First-principles data

Formula; Space group; Functional; Result
(H3O)K(HSO4)2; #14; r2SCAN; "mean Bader charge (K) 0.91 e; mean Bader charge (H) 0.68 e; mean Bader charge (S) 4.06 e; mean Bader charge (O) -1.38 e"
Cs3Pb2Cl7; #139; r2SCAN+rVV10; "mean Bader charge (Cs) 0.89 e; mean Bader charge (Pb) 1.31 e; mean Bader charge (Cl) -0.75 e"
C17H16O3; #4; r2SCAN+rVV10; "mean Bader charge (C) 0.15 e; mean Bader charge (H) 0.06 e; mean Bader charge (O) -1.18 e"
LiPTeO5; #2; r2SCAN; "mean Bader charge (Li) 0.92 e; mean Bader charge (P) 3.88 e; mean Bader charge (Te) 2.52 e; mean Bader charge (O) -1.46 e"
AuZn7; #225; r2SCAN; "mean Bader charge (Au) -0.86 e; mean Bader charge (Zn) 0.12 e"
ScAgBi2; #129; r2SCAN+rVV10; "mean Bader charge (Sc) 1.49 e; mean Bader charge (Ag) -0.27 e; mean Bader charge (Bi) -0.61 e"
MnFeGa12; #6; r2SCAN; "mean Bader charge (Mn) 0.20 e; mean Bader charge (Fe) -0.20 e; mean Bader charge (Ga) 0.00 e"
La8Pt5Au; #82; r2SCAN; "mean Bader charge (La) 1.39 e; mean Bader charge (Pt) -1.90 e; mean Bader charge (Au) -1.60 e"
K3PaGe2O8; #164; r2SCAN; "mean Bader charge (K) 0.86 e; mean Bader charge (Pa) 3.02 e; mean Bader charge (Ge) 2.41 e; mean Bader charge (O) -1.30 e"
SrAl3Ge; #107; r2SCAN; "mean Bader charge (Sr) 1.35 e; mean Bader charge (Al) 0.29 e; mean Bader charge (Ge) -2.21 e"
MnCu2Zn6; #12; r2SCAN; "mean Bader charge (Mn) 0.51 e; mean Bader charge (Cu) -0.24 e; mean Bader charge (Zn) -0.01 e"
Mg2RhGe2; #12; r2SCAN; "mean Bader charge (Mg) 1.60 e; mean Bader charge (Rh) -1.44 e; mean Bader charge (Ge) -0.88 e"
GdSbTe3; #160; r2SCAN+rVV10; "mean Bader charge (Gd) 1.69 e; mean Bader charge (Sb) 0.63 e; mean Bader charge (Te) -0.77 e"
C11H12Br2N2Pd; P-1; r2SCAN+rVV10; "mean Bader charge (N) -1.31 e; mean Bader charge (H) 0.10 e; mean Bader charge (Pd) 0.52 e; mean Bader charge (C) 0.18 e; mean Bader charge (Br) -0.52 e"
Nb3Co4Ga2; #164; r2SCAN; "mean Bader charge (Nb) 0.84 e; mean Bader charge (Co) -0.57 e; mean Bader charge (Ga) -0.12 e"
Nb4SiSb2; #140; r2SCAN; "mean Bader charge (Nb) 0.74 e; mean Bader charge (Si) -1.09 e; mean Bader charge (Sb) -0.93 e"
Cu2CoGa; #123; r2SCAN; "mean Bader charge (Cu) -0.13 e; mean Bader charge (Co) 0.05 e; mean Bader charge (Ga) 0.21 e"
Cs2Nb3O5F7; #15; r2SCAN; "mean Bader charge (Cs) 0.95 e; mean Bader charge (Nb) 2.98 e; mean Bader charge (O) -1.14 e; mean Bader charge (F) -0.73 e"
PbMnNpO5; P-1; r2SCAN+U; "mean Bader charge (Pb) 1.42 e; mean Bader charge (Mn) 1.55 e; mean Bader charge (Np) 2.83 e; mean Bader charge (O) -1.16 e"
MgZr4; I4/m; r2SCAN; "mean Bader charge (Mg) 1.37 e; mean Bader charge (Zr) -0.33 e"
antimony(III) selenide; #167; r2SCAN+rVV10; "mean Bader charge (Sb) 1.06 e; mean Bader charge (Se) -0.70 e"
Ni2AuSe3; #164; r2SCAN; "mean Bader charge (Ni) 0.44 e; mean Bader charge (Au) -0.04 e; mean Bader charge (Se) -0.28 e"
K2U2ZrS6; #12; r2SCAN+rVV10; "mean Bader charge (K) 0.82 e; mean Bader charge (U) 1.96 e; mean Bader charge (Zr) 2.09 e; mean Bader charge (S) -1.27 e"
HfOsSi; Ima2; r2SCAN; "mean Bader charge (Hf) 1.71 e; mean Bader charge (Os) -1.31 e; mean Bader charge (Si) -0.40 e"